DFT results

MnRuAl2 in No. 225
functional: r2SCAN
site magnetic moment (max.): 3.39 Bohr magnetons
magnetic polarization J: 0.72 T
abs((N_↑ − N_↓)/(N_↑ + N_↓)) at E_F: 18 %

CrTcF6 in No. 148
functional: r2SCAN+U
site magnetic moment (max.): 2.51 Bohr magnetons
magnetic polarization J: 0.12 T
abs((N_↑ − N_↓)/(N_↑ + N_↓)) at E_F: 100 %
magnetic energy difference ΔE = E_other − E_FM (lowest-energy other order): -44 meV per magnetic atom

Fe2CrO4F2 in No. 136
functional: r2SCAN+rVV10
remark: the magnetic order is undecided
site magnetic moment (max.): 3.58 Bohr magnetons
magnetic polarization J: 0.00 T
abs((N_↑ − N_↓)/(N_↑ + N_↓)) at E_F: 0.0 %
magnetic energy difference ΔE = E_other − E_FM (lowest-energy other order): -170 meV per magnetic atom

KAgF5 in No. 4
functional: r2SCAN
site magnetic moment (max.): 0.33 Bohr magnetons
magnetic polarization J: 0.00 T
magnetic energy difference ΔE = E_other − E_FM (lowest-energy other order): -24 meV per magnetic atom

CrTiO3 in P-1
functional: r2SCAN+U
site magnetic moment (max.): 2.44 Bohr magnetons
magnetic polarization J: 0.00 T
magnetic energy difference ΔE = E_other − E_FM (lowest-energy other order): -14 meV per magnetic atom

CrFe2Ge3 in No. 65
functional: r2SCAN
site magnetic moment (max.): 2.09 Bohr magnetons
magnetic polarization J: 0.74 T
abs((N_↑ − N_↓)/(N_↑ + N_↓)) at E_F: 12 %
magnetic energy difference ΔE = E_other − E_FM (lowest-energy other order): 16 meV per magnetic atom

Cs2AgHgF6 in I4/mmm
functional: r2SCAN
site magnetic moment (max.): 0.52 Bohr magnetons
magnetic polarization J: 0.00 T
magnetic energy difference ΔE = E_other − E_FM (lowest-energy other order): -4 meV per magnetic atom

PmCuGe in P-6m2
functional: r2SCAN
remark: 4f moments left out
site magnetic moment (max.): 0.06 Bohr magnetons
magnetic polarization J: 0.04 T
abs((N_↑ − N_↓)/(N_↑ + N_↓)) at E_F: 25 %

EuMn2As2 in No. 164
functional: r2SCAN
remark: the magnetic order is undecided
site magnetic moment (max.): 6.80 Bohr magnetons
magnetic polarization J: 0.73 T
abs((N_↑ − N_↓)/(N_↑ + N_↓)) at E_F: 80 %
magnetic energy difference ΔE = E_other − E_FM (lowest-energy other order): -195 meV per magnetic atom

K2OsNbO6 in No. 123
functional: r2SCAN
site magnetic moment (max.): 1.03 Bohr magnetons
magnetic polarization J: 0.00 T
magnetic energy difference ΔE = E_other − E_FM (lowest-energy other order): -276.8 meV per magnetic atom

Cu4CrTeBr6 in I-4m2
functional: r2SCAN+U
site magnetic moment (max.): 3.63 Bohr magnetons
magnetic polarization J: 0.13 T
abs((N_↑ − N_↓)/(N_↑ + N_↓)) at E_F: 12 %

VFe2 in I4/mmm
functional: PBE
site magnetic moment (max.): 2.10 Bohr magnetons
magnetic polarization J: 1.06 T
abs((N_↑ − N_↓)/(N_↑ + N_↓)) at E_F: 1 %
magnetic energy difference ΔE = E_other − E_FM (lowest-energy other order): 50 meV per magnetic atom

fluorite-type GdH2
functional: r2SCAN
site magnetic moment (max.): 6.93 Bohr magnetons
magnetic polarization J: 0.00 T
abs((N_↑ − N_↓)/(N_↑ + N_↓)) at E_F: 0.0 %
magnetic energy difference ΔE = E_other − E_FM (lowest-energy other order): -16 meV per magnetic atom

CuU3N6 in No. 11
functional: r2SCAN
site magnetic moment (max.): 0.84 Bohr magnetons

W3Mn3B4 in No. 38
functional: r2SCAN
site magnetic moment (max.): 2.48 Bohr magnetons
magnetic polarization J: 0.00 T
abs((N_↑ − N_↓)/(N_↑ + N_↓)) at E_F: 0.0 %
magnetic energy difference ΔE = E_other − E_FM (lowest-energy other order): -13 meV per magnetic atom

Mn2Co3NiSi2 in No. 224
functional: r2SCAN
site magnetic moment (max.): 3.34 Bohr magnetons
magnetic polarization J: 1.44 T
abs((N_↑ − N_↓)/(N_↑ + N_↓)) at E_F: 100 %
magnetic energy difference ΔE = E_other − E_FM (lowest-energy other order): 138 meV per magnetic atom

PbNi2F6 in No. 155
functional: r2SCAN
site magnetic moment (max.): 1.68 Bohr magnetons
magnetic polarization J: 0.00 T
magnetic energy difference ΔE = E_other − E_FM (lowest-energy other order): -99 meV per magnetic atom

Co5Pt11Sn2 in Cmmm
functional: PBE
site magnetic moment (max.): 2.23 Bohr magnetons
magnetic polarization J: 0.20 T
abs((N_↑ − N_↓)/(N_↑ + N_↓)) at E_F: 28 %
magnetic energy difference ΔE = E_other − E_FM (lowest-energy other order): -3 meV per magnetic atom

BaCu2O3 in No. 70
functional: r2SCAN
site magnetic moment (max.): 0.56 Bohr magnetons
magnetic polarization J: 0.00 T
magnetic energy difference ΔE = E_other − E_FM (lowest-energy other order): -52.4 meV per magnetic atom

MnTiI5 in No. 40
functional: r2SCAN+U
site magnetic moment (max.): 4.51 Bohr magnetons
magnetic polarization J: 0.00 T
magnetic energy difference ΔE = E_other − E_FM (lowest-energy other order): -26 meV per magnetic atom

MoFeB in No. 62
functional: r2SCAN
site magnetic moment (max.): 2.16 Bohr magnetons
magnetic polarization J: 0.00 T
abs((N_↑ − N_↓)/(N_↑ + N_↓)) at E_F: 0.0 %
magnetic energy difference ΔE = E_other − E_FM (lowest-energy other order): -55.1 meV per magnetic atom

NaRuWO6 in No. 146
functional: r2SCAN+rVV10
site magnetic moment (max.): 1.24 Bohr magnetons
magnetic polarization J: 0.00 T
abs((N_↑ − N_↓)/(N_↑ + N_↓)) at E_F: 0.0 %
magnetic energy difference ΔE = E_other − E_FM (lowest-energy other order): -167 meV per magnetic atom

CsMn4AlAs4 in I-4m2
functional: r2SCAN+rVV10
site magnetic moment (max.): 3.94 Bohr magnetons
magnetic polarization J: 0.00 T
magnetic energy difference ΔE = E_other − E_FM (lowest-energy other order): -434 meV per magnetic atom

ZrMnFe in No. 74
functional: r2SCAN
site magnetic moment (max.): 2.85 Bohr magnetons
magnetic polarization J: 0.92 T
abs((N_↑ − N_↓)/(N_↑ + N_↓)) at E_F: 20 %
magnetic energy difference ΔE = E_other − E_FM (lowest-energy other order): 21 meV per magnetic atom